{"formula": "HfTiNi2", "case": "(11-20) film, about 8 Å thick (on the ordered crystal's own axes), with Pt for the outermost Ni", "xc": "PBEsol", "vacuum work function [eV]": 4.23}
{"formula": "V4InC2Sb", "sg": "P-6m2", "case": "(11-20) surface, 7.7 Å film", "xc": "r²SCAN+SOC", "average DOS within approximately ±0.2 eV of the Fermi level [states/eV per atom]": 0.717}